Computed values

tetragonal HfNi2Si2 [I4/mmm, no. 139], cell parameters taken from TiNi2Si2 by DFT-HSE06 → calculated band-gap energy 0.00 eV
cubic RbBaP [F-43m, no. 216] by PET-OMAD-S (machine-learned potential) → Voigt–Reuss–Hill shear modulus 4.54 GPa, Hill-averaged Young's modulus 12.66 GPa, stiffness matrix element C11 37.61 GPa, stiffness matrix element C12 10.75 GPa, stiffness matrix element C44 1.74 GPa, Poisson's ratio from the Hill-averaged bulk and shear moduli 0.393
Cs2PdClBr3 [Amm2] by DFT-HSE06 → calculated band-gap energy 2.91 eV
orthorhombic SrYCuSe3 [Cmcm, no. 63] by DFT-PBEsol → conduction-band effective mass 0.68 m_0
NbV3Fe4Sb4 [P-43m] by DFT-r2SCAN → average lattice thermal conductivity at 300 K 18.63 W/m-K, average lattice thermal conductivity of the isotopically pure crystal at 300 K 18.76 W/m-K
Sc3Sn [P63/mmc] by PET-OMat-S (machine-learned potential) → mean atomic volume 23.0 Å³/atom
hexagonal LaInS2 [P6_3/mmc, no. 194] by MACE-MPA-0 (machine-learned potential) → mean atomic volume 29.7 Å³/atom
triclinic ordered Sn0.25Ge0.75S2 [P1, no. 1] by DFT-r2SCAN → mean atomic volume 26.3 Å³/atom
Cd3Hg3Se2TeS3 [Cm] by r2SCAN+rVV10 → E_mix (ref. Cd3Hg3Se2Te4 and Cd3Hg3Se2S4, both Cm) 17.37 meV per atom
trigonal barium disilicide [P-3m1, no. 164] by r2SCAN+SOC → D(E) averaged from about 0.2 eV below to about 0.2 eV above EF 0.284 states/eV per atom, mean Fermi velocity ⟨vF⟩ 5.704 10⁵ m/s
wurtzite indium antimonide [P6_3mc, no. 186], uniaxially strained by +1.5% along [0001] by DFT-PBEsol → lowest ω_opt(Γ) (< 0 if imaginary) 30.04 1/cm
trigonal SrBi2O6 [P-31m, no. 162], +4.5% biaxial strain in (10-10), no Poisson relaxation by DFT-r2SCAN → strain energy 32.47 meV per atom, ⟨σ∥⟩ (tension positive) 6.497 GPa
tetragonal Sr4Cl3FAt4 [I-42m, no. 121] by rVV10 → mean atomic volume 32.0 Å³/atom
orthorhombic Ga2Al4P3As3 [Pmm2, no. 25] by DFT-r2SCAN → mean atomic volume 21.6 Å³/atom
ScTlTe3 [Cmc21] by r2SCAN+D3(BJ) (remark: without LO-TO splitting) → highest-frequency Γ mode without LO–TO splitting 230 1/cm
cubic MgHfRuRh [F-43m, no. 216] by DFT-r2SCAN → a-axis length 6.324 angstrom, density 10.69 g cm⁻³, mean nearest-neighbour (NN) spacing 2.738 angstrom
cubic Au3NbTe4 [P-43m, no. 215] by DFT-PBEsol → lowest ω_opt(Γ) (< 0 if imaginary) 37.76 1/cm, Δn (ne − no) 0.000
tetragonal SrCaZr2N4 [P4mm, no. 99] by DFT-r2SCAN → orientationally averaged effective hole mass (harmonic average) 0.619 m_0
tetragonal LaAgOSe [P4/nmm, no. 129], uniaxially strained by +1% along [001] by DFT-r2SCAN → calculated minimum direct energy gap 1.667 eV
tetragonal BaFeRhP2 [I-4m2, no. 119] by BLYP → D(E) averaged from about 0.2 eV below to about 0.2 eV above EF 0.434 states/eV per atom
monoclinic tritin tetroxide (Sn3O4) [P2_1/c, no. 14], +2% [001] uniaxial strain, lateral dimensions fixed by rVV10 → lowest ω_opt(Γ) (< 0 if imaginary) 69.47 1/cm
monoclinic BiAlPAs [Cc, no. 9] by DFT-r2SCAN (remark: without LO-TO splitting) → highest-frequency Γ mode without LO–TO splitting 416 1/cm
monoclinic W2V2CN3 [Pm, no. 6] by DFT-PBEsol → D(E) averaged from about 0.2 eV below to about 0.2 eV above EF 0.490 states/eV per atom, Voigt–Reuss–Hill shear modulus 126.3 GPa, Hill-averaged Young's modulus 336.4 GPa, Poisson's ratio from the Hill-averaged bulk and shear moduli 0.332, vL (polycrystal) 6.570 km/s, vt (polycrystal) 3.298 km/s
C40 tungsten disilicide by DFT-r2SCAN → bulk modulus B0 238 GPa; vs measured: WSi2 (I4/mmm): bulk modulus = 222 GPa